Simulation summary

formula  system  theory  remark  result
InGaZnO4 (amorphous, low density, 5.24 g/cm³)  O atom (bonded to 2 In, 1 Ga and 1 Zn; to 1 In, 1 Ga and 2 Zn without the defect; 2.43 Å from the defect) at an O vacancy (charge +2; the missing O was bonded to 2 In and 1 Zn; nearest metals In at 2.0 Å, In at 2.1 Å, Zn at 2.3 Å, Ga at 3.1 Å and Zn at 3.2 Å)  LAK on r2SCAN geometries  such values missed their lab check; a learned potential made the glass; includes a lasting rearrangement of the glass  NQCC C_Q for ¹⁷O -3.38 MHz
1T-PdTe2  cell and coordinates from the r²SCAN meta-GGA  LAK + Boltzmann transport with a constant relaxation time  the same calculation in r2SCAN missed its lab check on Hall coefficients for a constant mean free path; without dispersion, so weakly bound layers or chains may lie too far apart  ordinary Hall coefficient for B ∥ a and ωcτ ≪ 1 at 295 K (RH < 0 for electrons) -2.92 ×10⁻¹⁰ m³/C; ordinary Hall resistivity per unit field ρH/B at 295 K for weak B along c (negative for electron-like conduction) -3.06 ×10⁻¹⁰ m³/C; ordinary Hall coefficient R0 in the weak-field limit at 295 K, averaged over directions (negative for electron-like carriers) -2.96 ×10⁻¹⁰ m³/C
clean tungsten (110) surface  reaction HfCp(NMe2)3 → C11H22HfN3* + H* (by C-H scission; HfCp(NMe2)3 = (cyclopentadienyl)tris(dimethylamido)hafnium) at a full inhibitor layer of methanethiol (bound by MeSH → CH3S* + ½ H2; 8.1 per nm²), supercell area of 1.48 nm²  r2SCAN+rVV10  -  Bader charge of the reacting W atom at the transition state 0.25 e; Bader charge of the reacting C atom at the transition state 0.42 e; Bader charge of the reacting H atom at the transition state -0.27 e
amorphous Ta2O5 with 4.7 OH per nm²  reaction O-H* + Ru(tmm)(CO)3 → O-Ru(CO)3(tmm·H)* (Ru(tmm)(CO)3 = tricarbonyl(trimethylenemethane)ruthenium), 1.27 nm² cell, gas at 10 Pa  transition-state theory on HSE06-D3(BJ)//r2SCAN+rVV10  r2SCAN+rVV10 missed its lab check on sticking probabilities; a lower path may exist; one patch of a glass that a learned potential made; the product can fall back, so it assumes a further step that takes 1 s; the slab has a lower form  log10(net TOF / s⁻¹) at 150 °C, without competing reactions -3.9; log10(net TOF / s⁻¹) at 250 °C, without competing reactions -5.9; log10(net TOF / s⁻¹) at 350 °C, without competing reactions -7.2; log10(net TOF / s⁻¹) at 450 °C, without competing reactions -8.2
hydrogenated amorphous carbon with 36 atomic percent hydrogen (simulated as C96H54)  one H2 molecule, at one cell's bottleneck, in a ring of 23 C atoms, centred 1.64 Å from the nearest atom of the undisturbed glass, closest contact H to H 1.73 Å, at the transition state  r2SCAN+rVV10  the glass is a bond-switching model  QTAIM charge of the molecule 0.00 e; molecular bond length 0.737 Å; maximum displacement magnitude among the glass matrix atoms 0.15 Å; host strain energy 0.11 eV
polar Pca2₁ HfO2 containing Cr on 12.5% of cation sites together with compensating O-site vacancies on 3.12% of O sites  at zero stress, single quasirandom Hf28Cr4O62 supercell without domain walls, tensor axes: 1 long axis, 3 along P (P = 0 in fluorite)  hybrid DFT (HSE06)  not checked against measurements  elastic stiffness constant C11 345 GPa; elastic stiffness constant C22 387 GPa; elastic stiffness constant C33 394 GPa; elastic stiffness constant C23 133 GPa; elastic stiffness constant C13 103 GPa; elastic stiffness constant C12 137 GPa
O at the Σ13 (510)[001] STGB in bcc Mo  X_Mo substitutional at the GB, distance to GB plane 0.8 Å, one X atom per 0.76 nm²  DFT (r2SCAN)  this method missed its lab check; the solute relaxes over 1 Å off that site  segregation energy with respect to the interstitial solute in bulk Mo (negative if bound) -2.42 eV
amorphous SiO2 with 4.1 OH per nm²  C atom (in C3H9HfNO; bonded to 3 H and N) of the adsorbed product of the step (O)2Hf(NEtMe)2* + H2O → (O)2Hf(NEtMe)(OH)* + HNEtMe (earlier: Hf(NEtMe)4 binds at O-H and loses NEtMe as HNEtMe, then the grafted group loses NEtMe as HNEtMe to another O-H), coverage 0.69 per nm²  HSE06 ΔSCF on r2SCAN+rVV10 geometries  its lab check passed, but had no case like this; one small patch, and a learned potential made the glass; the surface is metastable, as it has a lower form; the product may have lower forms  binding energy Eb of the carbon 1s level with respect to the vacuum level of the surface without adsorbates (calibrated to one measured line) 290.97 eV